Calculations on the reaction Mo(Cp)* → Mo* + (Cp)* on Si-terminated tetragonal MoSi2(112) with optB88-vdW//rev-vdW-DF2 (remark: the same calculation in rev-vdW-DF2 missed its lab check; a much lower path may exist) yield an activation barrier relative to the adsorbed reactant of 2.81 eV. With r2SCAN+rVV10//rev-vdW-DF2, we obtain for scission of surface-bound CH2C(O)CHC(C)O into surface-bound CH2C(CH)O and CCO on Ru(0001) (remark: the same calculation in rev-vdW-DF2 missed its lab check) an activation barrier relative to the adsorbed reactant of 1.06 eV. Calculations on the reaction SiH3SiHSiH3* → SiH3SiH* + SiH3* on Si/Ti-terminated C54-TiSi2(131) (axes a < b < c) with rev-vdW-DF2 (remark: this method missed its lab check; the saddle has no imaginary mode on a rigid slab; the barrier may be too low, as DFT didn't follow the whole path) yield an activation barrier relative to the adsorbed reactant of 0.06 eV. Calculations on the reaction cyclo[C(CH2CH3)CH2CH2CHCH]* → EtCpH* + H* on Mo(110) (EtCpH: 1-ethylcyclopentadiene) with RPBE//rev-vdW-DF2 yield an activation barrier relative to the adsorbed reactant of 0.22 eV. Calculations on CH2N* → CH2* + N* on Ir(111) with r2SCAN+rVV10//rev-vdW-DF2 (remark: the same calculation in rev-vdW-DF2 missed its lab check) yield an activation barrier relative to the adsorbed reactant of 1.73 eV. With optB88-vdW//rev-vdW-DF2, we obtain for the surface reaction PH3_ads → PH2_ads + H_ads on CoSi(100), Co/Si termination (remark: the same calculation in rev-vdW-DF2 missed its lab check; the saddle is mainly another motion than the bond's breaking) an activation barrier relative to the adsorbed reactant of 0.88 eV and a TS energy vs. gas-phase reactant of -0.76 eV. With RPBE//rev-vdW-DF2, we obtain for the surface reaction Si3H8_ads → SiH3SiH2SiH2_ads + H_ads on NiSi(111), Ni/Si termination (remark: the reactant is unbound in this method, so this means little) an activation barrier relative to the adsorbed reactant of 0.10 eV. With RPBE//rev-vdW-DF2, we obtain for CH3O* → CH3* + O* on Ni(111) an activation barrier relative to the adsorbed reactant of 1.37 eV.